DFT results

With PET-OMAD-S (machine-learned potential), we obtain for Rb2HfIBr5 (I4mm) (remark: without LO-TO splitting) a maximum zone-center phonon frequency (no LO-TO splitting) of 196 cm^-1.
With DFT-PBEsol, we obtain for TiSi4C5 (No. 119) (remark: without LO-TO splitting) a maximum zone-center phonon frequency (no LO-TO splitting) of 880 cm^-1.
With DFT-PBEsol, we obtain for Mg2RuCd (No. 44) (remark: without LO-TO splitting) a maximum zone-center phonon frequency (no LO-TO splitting) of 307 cm^-1.
Calculations on orthorhombic Ag3Sn (under uniaxial strain of -1.5% in the [010] direction) with DFT-r2SCAN (remark: without LO-TO splitting) yield a maximum zone-center phonon frequency (no LO-TO splitting) of 152 cm^-1.